Computed values

CuAl2 [I4/mcm], randomly placed P atoms on Al sites, 2.9 per 100 lattice sites, or 4% of the Al sites by GGA-PBEsol -> typical nearest-neighbor distance d(P–P) 4.92 Å, typical dNN(P→Cu) 2.47 Å, typical dNN(P→Al) 2.51 Å, typical nearest-neighbor distance d(Cu–Cu) 2.41 Å, typical dNN(Cu→Al) 2.53 Å, typical nearest-neighbor distance d(Al–Al) 2.70 Å